B2 nickel monoaluminide (#221), Ni-site Hf, 1-in-16 replacement by r2SCAN meta-GGA -> substitution energy 3.07 eV